According to DFT-PBEsol, NiMn2NbO6 (space group P1) (remark: without LO-TO splitting) has a highest phonon wavenumber at q = 0 (without LO–TO splitting) of 642 cm-1.

At the DFT-PBEsol level, LaYNi4Ga2 (space group P-6m2) (remark: without LO-TO splitting) shows a highest phonon wavenumber at q = 0 (without LO–TO splitting) of 252 cm-1.

According to rVV10, C30H32N2O2 (space group P-1) (pressurized to 1 GPa) (remark: without LO-TO splitting) has a highest phonon wavenumber at q = 0 (without LO–TO splitting) of 3127 cm-1.

At the DFT-PBEsol level, EuPt4Ag (space group F-43m) (remark: not the ground state; without LO-TO splitting) shows a highest phonon wavenumber at q = 0 (without LO–TO splitting) of 246 cm-1.

According to SevenNet-l3i5 (machine-learned potential), Mn2IrIn (space group F-43m) (remark: without LO-TO splitting) has a highest phonon wavenumber at q = 0 (without LO–TO splitting) of 217 cm-1.

According to rVV10, C2H6N10S2 (space group P-1) (pressurized to 4.5 GPa) (remark: without LO-TO splitting) has a highest phonon wavenumber at q = 0 (without LO–TO splitting) of 3068 cm-1.

According to DFT-PBEsol, Ta2Cd (space group I4/mmm) (remark: without LO-TO splitting) has a highest phonon wavenumber at q = 0 (without LO–TO splitting) of 173 cm-1.

At the DFT-PBEsol level, RhCo3Ni2 (space group Amm2) (remark: without LO-TO splitting) shows a highest phonon wavenumber at q = 0 (without LO–TO splitting) of 299 cm-1.

At the MACE-MPA-0+D3(BJ) (machine-learned potential) level, ZnHgSSe (space group P3m1) (biaxial ε_∥ = -4.5%, (10-10) plane) (remark: without LO-TO splitting) shows a highest phonon wavenumber at q = 0 (without LO–TO splitting) of 311 cm-1.

According to DFT-PBEsol, TiNbPd4 (space group C2/m) (remark: without LO-TO splitting) has a highest phonon wavenumber at q = 0 (without LO–TO splitting) of 265 cm-1.

According to DFT-PBEsol, MgPb2ZnTe4 (space group Pmm2) (remark: without LO-TO splitting) has a highest phonon wavenumber at q = 0 (without LO–TO splitting) of 231 cm-1.

At the PET-OMat-S (machine-learned potential) level, MgY2Ni4Sn3 (space group P-4m2) (remark: without LO-TO splitting) shows a highest phonon wavenumber at q = 0 (without LO–TO splitting) of 289 cm-1.

At the SevenNet-0 (machine-learned potential) level, Cs2LuScSe4 (space group R-3m) (remark: without LO-TO splitting) shows a highest phonon wavenumber at q = 0 (without LO–TO splitting) of 227 cm-1.

At the DFT-PBEsol level, GdBi2O4Cl (space group P4/mmm) (-3% biaxial strain in the (001) plane, other dimensions held) (remark: without LO-TO splitting) shows a highest phonon wavenumber at q = 0 (without LO–TO splitting) of 558 cm-1.

According to DFT-r2SCAN, RbKZnS (space group F-43m) (remark: without LO-TO splitting) has a highest phonon wavenumber at q = 0 (without LO–TO splitting) of 125 cm-1.

At the CHGNet 0.3.0 (machine-learned potential) level, UFe3B2 (space group P6/mmm) (remark: without LO-TO splitting) shows a highest phonon wavenumber at q = 0 (without LO–TO splitting) of 503 cm-1.